gas-phase reaction SiCl(CH3)3 + Si(OOH)(OSiH3)3 → Si(CH3)3(OOSi(OSiH3)3) + HCl, second reactant: a molecular model of a hydroperoxide; surface modeled: silica / transition-state theory with Eckart tunneling on ωB97M-V//ωB97X-D3(BJ) (remark: not checked against measurements) / log₁₀ reaction probability per collision (100 °C, high-pressure limit) -21.0 / log₁₀ reaction probability per collision (200 °C, high-pressure limit) -18.1 / log₁₀ reaction probability per collision (300 °C, high-pressure limit) -16.2 / log₁₀ reaction probability per collision (400 °C, high-pressure limit) -14.9
InAs, Agᵢ, atoms exchanged with reservoirs of the pure elements / HSE06 (remark: a lower state may be missing; not checked against measurements) / defect formation enthalpy with the Fermi energy at midgap 0.76 eV / defect charge state q (E_F at midgap) 1 e / formation energy at the VBM for charge state +1 0.55 eV
a-InGaZnO₄, Zn atom (bonded to 4 O; 2.80 Å from the defect) at an O vacancy holding one H (charge +1; as H on metal; the missing O was bonded to 1 In and 3 Zn; nearest metals Zn at 1.9 Å, Zn at 2.0 Å, In at 2.0 Å, Zn at 2.8 Å and Zn at 3.3 Å) / LAK on r2SCAN geometries (remark: such values missed their lab check; a learned potential made the glass; includes a lasting rearrangement of the glass) / ⁶⁷Zn C_Q -16.8 MHz
H/Mo(110) with 1.2 H atoms nm⁻² adsorbed on the originally clean surface, reaction 1/2 H2(g) → H(surface), cell area 0.84 nm² / rev-vdW-DF2//r2SCAN+rVV10 (remark: r2SCAN+rVV10 missed its lab check) / mean reaction energy between zero coverage and this coverage -0.70 eV
Pd on Mo's site in free-standing monolayer 2H-MoSe2 / HSE06 (remark: may be a broken-symmetry spin state; such sites, shapes and spins missed their lab check) / overall spin moment when the charge is -1 1 μB / overall spin moment when the charge is -2 0.0 μB
NiSi₂ [Fm3̄m], random distribution of interstitial nitrogen, 2.9 defects per 100 lattice sites / r2SCAN on PBEsol geometries / approx. Ni share of PDOS(E_F) 65 % / approx. Si share of PDOS(E_F) 33 % / approx. N share of PDOS(E_F) 1 %
rhombohedral BaTiO₃, Sr_Ti, atoms exchanged with reservoirs of the pure elements / rev-vdW-DF2 with HSE06 band edges (remark: not checked against measurements) / defect formation enthalpy with the Fermi energy at midgap 4.77 eV / defect charge state q (E_F at midgap) -2 e
Ti at the [11̄00](112̄3) STGB in hcp Ru (tilt axis [11̄00], boundary plane (112̄3)), 1 solute atom per 0.83 nm² / RPBE (remark: only its sign in r2SCAN was checked against measurements) / Δ(2γ_int) per solute atom in the Rice-Wang model, solute at its most stable site on either fracture surface (negative = embrittling) 0.14 eV